Simulation summary

Ru(0001) surface with a 1/4 ML p(2×2) oxygen adlayer in hcp hollow sites, surface Ru atom (bonded to O and 9 Ru, and to N of the adsorbate; 1.1 Å below the adsorbate-free surface's top heavy atom; one of 2 alike) beside the adsorbed product of the step N2H4 → NHNH2* + H* (N2H4 dissociates at a bond to H), adsorption density 0.99 nm⁻² / RPBE ΔSCF on r²SCAN+rVV10 geometries (remark: the product may have lower forms) / Ru 3d5/2 core-level binding energy relative to E$_F$ (calibrated against one experimental peak) 280.31 eV / ruthenium 3d5/2 core-electron binding energy shift (ΔCEBE) from the same level in the substrate 0.31 eV